First-principles data

near-interface O vacancy complexed with 2 H atoms at a-Al2O3/β-Ga2O3(-201), site 3.3 Å deep in the β-Ga2O3 layer from interface 1 / DFT-HSE06 (remark: one site in one model; the passivant doesn't stay bonded at the defect; not checked against measurements) / binding energy (positive if bound) relative to 2 separate atoms of interstitial H 4.3 Å into the β-Ga2O3 (Fermi level at the VBM of β-Ga2O3): -1.20 eV
amorphous-phase Zr2Al2O7, reaction Zr-O + NH3 → Zr-NH2 + H-O of one molecule with one Zr-O bond, at one 2.17 Å bond picked for a low transition state, with the attacked Zr bonded to 7 O, and the leaving O to 1 Al and 2 Zr at angles of 99° and 138° to the bond, at the transition state / r2SCAN+rVV10 (remark: a learned potential made the glass; the attacked bond doesn't fully break) / distance from the attacked Zr to the leaving O: 2.47 Å / distance from the attacked Zr to the molecule's N: 2.36 Å / distance from the molecule's N to the transferred H: 1.42 Å / distance from the leaving O to the transferred H: 1.07 Å
vacuum-separated ZrO2 (100) slab containing 6 cation planes and constructed from the non-centrosymmetric orthorhombic structure (space group Pca2_1), c as the polar axis, uptake of 4 H2O per surface in a 26 Å² cell / one-shot HSE06 on r2SCAN+rVV10 orbitals and geometries (remark: the same calculation in r2SCAN+rVV10 missed its lab check; the bare film is only metastable) / energy change from the bare film (per H2O taken up, negative if favorable): -0.820 eV
Hf0.5Zr0.5O2 with the monoclinic P21/c structure and 12.5% cationic substitution by Ce, εxx = εyy = 0% referred to the polar phase's (001) plane, this phase's own lowest-energy orientation, one SQS realization, Hf14Zr14Ce4O64 / HSE06 on r2SCAN+rVV10 geometries (remark: not checked against measurements) / highest filled level relative to the polar Pca21 film's (aligned at the anions): -0.09 eV / lowest empty level relative to the polar Pca21 film's (aligned at the anions): 0.09 eV
Si (silicon), Te_Si–C_Si, charge +1, spin 1/2, about C3v symmetry, nucleus: Si with 4 Si at 2.35 to 2.36 Å, 3.35 Å from the atom with the most spin, mean of 3 alike / r2SCAN on HSE06 geometries (remark: sensitive to the k-mesh) / net spin on the atom (in its Voronoi cell): 0.031 electrons
β-silicon nitride (space group P6_3/m), Si_N–B_Si, 3-coordinate N site, mean N–Si bond length 1.73 Å, spin-only moments 0 μB (charge +2) and 1 μB (charge +1) / DFT-HSE06 / transition level above valence band (+2/+1): 1.52 eV / transition level below conduction band (+2/+1): 4.24 eV
TiB2 (space group P6/mmm), Cr migration by the vacancy mechanism, on Ti's site, paired with a vacancy of Ti / optB86b-vdW on r2SCAN geometries (remark: not checked against measurements; activation energies built on it missed their lab check) / migration barrier (within the (001) plane): 5.70 eV / upper bound on the migration barrier (in all three dimensions): 8.73 eV / top of the highest hop in which the guest moves (above the lowest guest-vacancy pair): 5.20 eV
H3O⁺-mediated Si–O bond hydrolysis in Si(CH3)3–OH (low-k SiCOH cluster model) in aqueous solution, 1 M etchant, +3 explicit H2O, direct reaction, no adduct formed / DLPNO-CCSD(T)/CBS//B3LYP-D4 plus ωB97M-V/SMD solvation (remark: this method missed its lab check; probably too high, as the hydronium must stay beside the bond) / Gibbs energy of the reactant complex relative to the separated reactants (25 °C): 33.5 kJ/mol / Gibbs energy of the transition state relative to the separated reactants (Si-O forms and Si-O breaks, 25 °C): 71.1 kJ/mol
anatase titanium dioxide (space group I4_1/amd), Fe_Ti, spin magnetic moments of 5 and 4 μB in charge states -1 and -2, respectively / HISS (remark: the host also self-traps holes; such values missed their lab check) / emission width at 0 K (hole capture at charge -2): 0.62 eV
O-site C with added H close to the a-HfO2/a-InGaZnO4 interface, 6.7 Å into the a-InGaZnO4 from interface 1 / TASK (remark: one site in one model; one charge is only metastable; the glass itself may hold the carrier; the passivant doesn't stay bonded at the defect; includes a wider rearrangement of the stack; an unsure charge correction; its depth differs with its charge; the same calculation in HSE06 missed its lab check) / transition level above valence band of amorphous InGaZnO4 (+5/+4): 3.41 eV
AlFI2 adsorbate on D0₂₃-type ZrAl3(110), Al termination / detailed balance with unit sticking on r2SCAN+rVV10//rev-vdW-DF2 (remark: the same calculation in rev-vdW-DF2 missed its lab check on binding energies) / log10 of the desorption rate constant in s⁻¹ (200 °C): -11.3 / log10 of the desorption rate constant in s⁻¹ (300 °C): -6.3 / log10 of the desorption rate constant in s⁻¹ (400 °C): -2.8
amorphous In-Zn oxide (In:Zn = 2:1), O atom (of a hydroxyl; neighbours Zn at 2.05 Å (which has 5 O), In at 2.20 Å (6 O); H at 0.969 Å; 0.97 Å from the defect) at interstitial H (charge +1; as a hydroxyl; nearest metals Zn at 2.4 Å, In at 2.6 Å, In at 2.8 Å, In at 2.8 Å and In at 3.4 Å) / LAK ΔSCF on r2SCAN geometries (remark: a learned potential made the glass; includes a lasting rearrangement of the glass; without the cell's charged background, about 0.2 eV higher per unit of positive charge) / core-level O 1s binding-energy shift (relative to its element's mean in the defect-free film): 1.59 eV
4H-silicon carbide, Be_Si–Al_Si, 4H polytype, charge 0, spin 1/2, on the hexagonal site of Si and the quasi-cubic site of Si, about Cs symmetry, nucleus: C with 1 Be at 1.74 Å, 2 Si at 1.85 Å and 1 Al at 2.08 Å, 3.05 Å from the atom with the most spin / DFT-HSE06 (remark: the ground state is unsure; may be spin-contaminated; rough, as it's sensitive to the k-mesh) / isotropic ¹³C hyperfine coupling a: -5.95 MHz / axial ¹³C hyperfine coupling b (A∥ = a + 2b): -24.8 MHz
an O vacancy with added H near the interface of HfO2 on Si(001), 6.5 Å into the amorphous HfO2 from interface 1, the upper (001) face of Si against HfO2 / DFT-HSE06 (remark: one site in one model; a lower structure may be missing; not checked against measurements) / binding energy (positive if bound) relative to a free H atom (Fermi level at the VBM of Si): 2.81 eV / binding energy (positive if bound) relative to a free H atom (Fermi level at mid-gap of Si): 3.37 eV
bare Cu(111), C atom (bonded to 3 H and O; C-O 1.42 Å; one of 2 alike) of intact adsorbed Al(OMe)3, coverage 1.14 per nm² / r2SCAN on r2SCAN+rVV10 geometries / Bader charge of C (ground state): 0.49 e / Bader charge of C (with the core hole, counting its charge): -0.61 e / adsorbate's gain of Bader electrons with the core hole (which overstates the charge transfer): 0.42 / range of the initial-state C 1s shifts over the like atoms (highest less lowest): 0.05 eV
initially bare GaAs(110), after adsorbing 1.5 H per nm², reaction H(g) → H(surface), 1.35 nm² cell / RPBE//r2SCAN+rVV10 (remark: r2SCAN+rVV10 missed its lab check on metals) / mean reaction energy (from zero up to this coverage): -2.20 eV
single Ir atom adsorbed at the B step edge (triangular microfacet) of Os(0001) / transition-state theory on PBEsol with r2SCAN+rVV10's prefactor (remark: the same calculation in r2SCAN+rVV10 missed its lab check on barriers) / rate per path of hopping along the step's foot (25 °C): 0.00047 s⁻¹ / rate per path of hopping along the step's foot (100 °C): 0.53 s⁻¹ / rate per path of hopping along the step's foot (250 °C): 1600 s⁻¹ / rate per path of hopping along the step's foot (400 °C): 130000 s⁻¹
single Sb impurity atom in amorphous BN with sp² bonding, q = +2, midgap Fermi level, mean over the most stable site in each supercell / DD-PBE0 on r2SCAN geometries (remark: not checked against measurements; the glass is a bond-switching model; the glass settled further in some cells) / solution energy (against a free Sb atom): -0.04 eV
clean Ir(111) single-crystal surface, ordered monolayer of the carboxylic acid C13H26O2 (R-COOH → RCOO* + ½ H2, R = dodecyl), packing density 4.49 molecules/nm², 2 per supercell / BEEF-vdW on rev-vdW-DF2 geometries (remark: not checked against measurements) / work function of the uncoated surface: 5.72 eV
Mo(110)-(2×1)-O surface, 0.5 ML O in threefold hollows, band of the skeletal bend at N bonded to two C and two Mo (mixed with the antisymmetric Mo-N stretch of N bonded to two C and two Mo; the lower in wavenumber of 2 such; one mode per cell) at the reacting site after the step SiMe3(NMe2) → SiMe3* + NMe2*, supercell cross-section 1.1 nm² / r2SCAN+rVV10 (remark: the product may have lower forms) / share of the named motion in the band: 45 %
bixbyite indium oxide, Zn_In–Sn_In, charge +1, spin 1/2, on the In site with 6 O at a mean 2.19 Å and the In site with 6 O at a mean 2.19 Å, about C1 symmetry, nucleus: In with 6 O at 2.12 to 2.26 Å, 2.26 Å from the atom with the most spin / PBEsol on HSE06 geometries (remark: a lower, rearranged state exists; the isotropic part lacks core polarization) / isotropic ¹¹⁵In hyperfine coupling a: -58.0 MHz / axial ¹¹⁵In hyperfine coupling b (A∥ = a + 2b): -1.88 MHz
F-43m AlP with [C_Al] = 1.5×10²¹ cm⁻³ (6.25% of Al sites), neutral dopants in a periodic supercell, undoped r2SCAN lattice parameters, without SOC / LAK on r2SCAN geometries (remark: not checked against measurements) / share of the conduction band edge on C: 5.4 % / spin splitting of the conduction band edge (minority minus majority): 0.069 eV
PtSe2-supported PtSSe layer (S-Pt-Se bottom to top) under the AbC AbC → AbC BcA sliding transition, stacking listed bottom to top, anions in uppercase, layers strained to a common in-plane lattice constant / rev-vdW-DF2 (remark: not checked against measurements; sensitive to the choice of valence shells) / interlayer binding energy (in AbC AbC stacking): 25.30 meV/Å² / sliding barrier (out of AbC AbC stacking): 77.56 meV per unit cell / sliding barrier per area (out of AbC AbC stacking): 6.653 meV/Å² / sliding barrier (out of AbC BcA stacking): 5.94 meV per unit cell / peak interlayer shear stress (out of AbC AbC stacking): 1472 MPa
W (tungsten) (space group Im-3m), ordered alloy with cadmium at a site fraction x = 1/16 on the tungsten sublattice, neutral W15Cd supercell, space group Pm-3m, uniaxial tension along [100], transverse stresses relaxed / DFT-PBEsol (remark: not checked against measurements; earlier instabilities weren't tested) / ideal tensile strength (first peak of the true stress): 21.9 GPa / engineering tensile strain at the peak stress: 12.5 % / change in the ideal tensile strength from the pure host's: -26.6 %
Ni3Si (space group Pm-3m), Au migration by the interstitial mechanism / DFT-r2SCAN / Bader charge of Au (at the transition state): -1.18 e / magnetic moment of Au (at the transition state): 0.02 μB / relaxation volume (at the transition state): 31.1 Å³ / shortest Au-Ni distance (at the transition state): 2.26 Å / shortest Au-Si distance (at the transition state): 2.29 Å
amorphous In-Ga oxide (In:Ga = 1:2), O atom (bonded to 1 In and 2 Ga; 2.95 Å from the defect) (the lower in coupling of 2 such) at an O vacancy holding one H (charge +1; as H on metal; the missing O was bonded to 2 In and 1 Ga; nearest metals Ga at 1.9 Å, In at 2.7 Å, Ga at 3.0 Å, Ga at 3.2 Å and In at 3.2 Å) / HSE06 on r2SCAN geometries (remark: such values missed their lab check; a learned potential made the glass) / quadrupole coupling C_Q of ¹⁷O: 5.10 MHz
gaseous SeMe(tBu), name: (tert-butyl)(methyl)selenium / G0W0@ωB97X-D3(BJ)//ωB97X-D3(BJ) (remark: not checked against measurements) / binding energy of occupied level 12 (counted from the highest, with levels of like energy grouped): 20.3 eV / binding energy of occupied level 13 (counted from the highest, with levels of like energy grouped): 22.5 eV / binding energy of occupied level 14 (counted from the highest, with levels of like energy grouped): 23.5 eV / binding energy of occupied level 15 (counted from the highest, with levels of like energy grouped): 25.7 eV
GaN (gallium nitride), Be_i–B_Ga, defect charge of 0 / DFT-r2SCAN / Bader charge of N (mean over 2 atoms 3.7 Å from the defect's centre): -1.61 e / Bader charge of N (one atom 3.9 Å from the defect's centre): -1.62 e
atomic Cl adsorbed on Ni-terminated δ-Ni2Si(100) (axes b < a < c) precovered with 5.7 Cl per nm², cell cross-section 1.05 nm^2 / rev-vdW-DF2 / net Bader charge on the adsorbate: -0.44 e / work function change on adsorption: 0.01 eV / highest harmonic wavenumber of the adsorbate: 265 cm-1
β-ZrF4(100) with one extra ZrF4 unit, reaction Zr* + 4 F* + 2 Si(CH3)3(OCH3)(g) → ZrF2(OCH3)2(g) + 2 SiF(CH3)3(g) at the added Zr atom (originally bonded to 6 F), 1.54 nm^2 surface supercell / r2SCAN+rVV10 (remark: this method missed its lab check on which materials etch) / overall reaction energy per atom removed: 1.78 eV
alpha-gallium oxide, P_O, defect charge +5, off-center P resembling an interstitial next to a vacancy, scattering by free carriers excluded, 1e20 defects per cm³, mean over crystal directions / r2SCAN + T-matrix and Boltzmann transport (remark: this method missed its lab check on dopants that give free carriers) / lattice thermal conductivity at 300 K (with only the defect's mass change): 16.3 W/(m K)
Al2O3/GaN(0001) stack, Al atom (bonded to 1 H at 1.61 Å and 3 O at 1.71 to 1.80 Å; bonded to the added H; 4.3 Å into the amorphous Al2O3 from the interface at the Ga face (0001) of GaN) at interstitial H (charge -1; 3.3 Å into the amorphous Al2O3 from the interface at the Ga face (0001) of GaN) in a stack / DFT-HSE06 (remark: one small model of the interface; the glass has partly ordered; includes a wider rearrangement of the stack) / intrinsic-atomic-orbital (IAO) charge of Al (ground state): 1.31 e